Simulation summary

Task: estimate the HSE03 result for a (110) slab of zincblende boron arsenide (film 8.5 angstroms in thickness).
Answer: electron affinity χ 4.53 eV

Q: What does PBE0@PBE give for an ultrathin sheet of In2Sb2S3Te3 (#8) (2 ML) (remark: doubtful)?
A: The electron affinity χ is 4.50 eV.

Q: What does HSE06@PBE give for a (100) slab of tetragonal yttrium oxyfluoride (film 9.5 angstroms in thickness)?
A: The electron affinity χ is 1.04 eV.

Task: estimate the DFT-LDA result for an ultrathin sheet of Mo2S3Se (#11) (2 ML).
Answer: electron affinity χ 4.70 eV

Q: What does GGA-PBEsol give for a (10-10) slab of wurtzite gallium arsenide (#186) (film 7.0 angstroms in thickness)?
A: The electron affinity χ is 3.96 eV.
Experimentally, GaAs (F-43m) has an electron affinity of 4.07 eV (300 K).

Task: estimate the GGA-PBE result for a (11-20) slab of Cd2SeTe (#156) (film 8.9 angstroms in thickness).
Answer: electron affinity χ 3.92 eV

Task: estimate the DFT-LDA result for a (010) slab of SnSiO4 (#18) (film 4.9 angstroms in thickness).
Answer: electron affinity χ 5.42 eV

Q: What does PBE+rVV10L give for a sheet of GeBiInTe4 (R3m) (2 layers) (remark: doubtful)?
A: The electron affinity χ is 4.55 eV.

Q: What does HSE06@PBE give for a (101) slab of rutile tin dioxide (film 10.8 angstroms in thickness)?
A: The electron affinity χ is 6.59 eV.
Measurements on SnO2 (P42/mnm) find an electron affinity of 4.3 eV.

Q: What does DFT-LDA give for a (11-20) slab of ilmenite-type magnesium metagermanate (film 7.4 angstroms in thickness)?
A: The electron affinity χ is 4.71 eV.

Task: estimate the GGA-PBE result for a (010) slab of Cd3SSe2 (#44) (film 12.7 angstroms in thickness).
Answer: electron affinity χ 4.58 eV

Task: estimate the HSE06@PBE result for a (11-20) slab of InBPSb (#156) (film 5.9 angstroms in thickness).
Answer: electron affinity χ 4.41 eV

Q: What does GGA-PBE give for the (11-20) surface of WSiC2 (R3m) (6.2 Å film)?
A: The electron affinity χ is 4.58 eV.

Q: What does HSE06@PBE give for a (110) film of LiI (about 11 Å thick, with Cl for the outermost I)?
A: The electron affinity χ is 1.60 eV.

Q: What does DFT-LDA give for an ultrathin sheet of MoWS2Se2 (#8) (1-layer-thick film)?
A: The electron affinity χ is 4.06 eV.

Task: estimate the r²SCAN+D3(BJ)-ATM result for a (110) slab of magnesium zinc oxide (Mg3Zn2O5) (#139) (film 8.5 angstroms in thickness).
Answer: electron affinity χ 2.26 eV

Q: What does HSE give for a (0001) slab of corundum-type indium(III) oxide (#167) (film 7.2 angstroms in thickness)?
A: The electron affinity χ is 4.73 eV.
Experiment gives In2O3 (Ia-3) an electron affinity of 4.45 eV.

Task: estimate the GGA-PBE result for a film with its surfaces parallel to the (11-20) planes of Ga2PSb (thickness ~8 Å, As replacing the outermost Sb atoms).
Answer: electron affinity χ 3.91 eV

Q: What does HSE06@PBE give for a (0001) slab of hexagonal diamond silicon (H-terminated 9.5 Å slab)?
A: The electron affinity χ is 3.46 eV.

Task: estimate the GGA-PBEsol result for the (11-20) surface of HgZnS2 (P3m1) (7.9 Å film).
Answer: electron affinity χ 4.37 eV

Q: What does HSE06@PBE give for a (110) slab of B1 barium selenide (film 14.1 angstroms in thickness)?
A: The electron affinity χ is 1.94 eV.
In experiments on BaSe (cubic, Fm-3m), the electron affinity is 0.95 eV (298 K).

Q: What does rSCAN give for the (11-20) surface of Mg4S3Te (P3m1) (8.3 Å film)?
A: The electron affinity χ is 3.00 eV.

Q: What does r²SCAN+D3(BJ) give for a (11-20) slab of indium gallium antimonide (InGaSb2) (#156) (film 8.9 angstroms in thickness)?
A: The electron affinity χ is 3.82 eV.

Q: What does GGA-PBEsol give for the (0001) surface of ScInO3 (R-3) (9.6 Å film)?
A: The electron affinity χ is 3.53 eV.

Task: estimate the GGA-PBE result for an ultrathin sheet of 1T-hafnium diselenide (#164) (1-layer-thick film).
Answer: electron affinity χ 4.99 eV

Q: What does HSE06@PBE give for a film with its surfaces parallel to the (11-20) planes of YAlO3 (yttrium orthoaluminate) (thickness ~11 Å, S replacing the outermost O atoms)?
A: The electron affinity χ is 3.66 eV.

Q: What does PBEsol+D3 give for the (0001) surface of α-Ga2O3 (R-3c) (6.7 Å film)?
A: The electron affinity χ is 3.90 eV.
In the lab, Ga2O3 (C2/m) shows an electron affinity of 4 eV.

Q: What does HSE06@PBE give for a (110) slab of zincblende cadmium sulphide (film 6.3 angstroms in thickness)?
A: The electron affinity χ is 3.98 eV.
Experimentally, CdS (P63mc) has an electron affinity of 4.5 eV (n-type).

Task: estimate the PBE0@PBE result for a (11-20) slab of rubidium potassium chloride (RbKCl2) (#166) (film 4.5 angstroms in thickness).
Answer: electron affinity χ 0.88 eV

Q: What does r²SCAN+rVV10 give for a film with its surfaces parallel to the (11-20) planes of Ga2NAs (film thickness ~7 Å, plane indexed on the ordered lattice, P replacing the outermost As atoms)?
A: The electron affinity χ is 4.43 eV.

Task: estimate the r²SCAN+D3(BJ)-ATM result for the (11-20) surface of Ga5PAs4 (R3m) (8.1 Å film).
Answer: electron affinity χ 3.92 eV

Task: estimate the DFT-LDA result for a (110) slab of AlN (aluminum nitride) (#225) (film 22.9 angstroms in thickness).
Answer: electron affinity χ 3.56 eV
In the lab, AlN (P63mc) shows an electron affinity of 1.9 eV.